Calculated properties

formula & symmetry & case & method & remark & result \\
\hline
4H-SiC & - & copper at the silicon position (Cu(Si)), 4H structure, spin-1 center with net charge -1, h site of the Si sublattice, roughly C_3v symmetry & DD-PBE0 on HSE06 geometries & not fully relaxed & net spin on all the C atoms 1.29 electrons; net spin on all the Cu atoms 0.57 electrons; net spin on all the Si atoms 0.14 electrons \\
quartz (SiO2) & #154 & fluorine–carbon defect pair (F(i)–C(O)), q = 0, S = 1/2, approximately C1 symmetry & HSE06 & - & net spin on all the C atoms 0.77 electrons; net spin on all the F atoms 0.10 electrons; net spin on all the O atoms 0.09 electrons; net spin on all the Si atoms 0.04 electrons \\
C & #227 & substitutional magnesium (Mg(C)), charge q = 0, electron spin 1, symmetry ≈ C_3v & PBEsol on HSE06 geometries & not a gapped ground state in this method & net spin on all the C atoms 1.87 electrons; net spin on all the Mg atoms 0.13 electrons \\
diamond cubic Si & - & fluorine–carbon defect pair (F(i)–C(Si)), spin-1/2 center with charge 0, near-Cs symmetry & DD-PBE0 on HSE06 geometries & this charge is never the stable one; probably depends on the cell's size & net spin on all the C atoms 0.03 electrons; net spin on all the F atoms 0.02 electrons; net spin on all the Si atoms 0.95 electrons \\